According to PBEsol, the (10-10) surface plane of Co2AlSi2 [P-3m1, No. 164] (10.1 Å film) has a workfunction of 4.83 eV.

According to HLE16, the (001) surface of RuAs3 [P-1] (19.3 Å film) has a workfunction of 5.83 eV.

According to r2SCAN, the (100) surface of MoAl [P4/nmm] (9.6 Å film) has a workfunction of 4.04 eV.

At the HSE06+D3(BJ) level, a sheet of Hf2PSe2 [R-3m] (3 layers) (remark: doubtful) shows a workfunction of 5.18 eV.